compound & symmetry & case & functional & average nearest-neighbor distance [Å] & geometric slab thickness excluding atomic radii [Å] & shortest nearest-neighbor distance [Å] \\
\hline
Sc3Pd2Cu & P-3m1 & (10-10) surface, 8.0 Å film & r2SCAN & 2.681 & 6.555 & 2.625 \\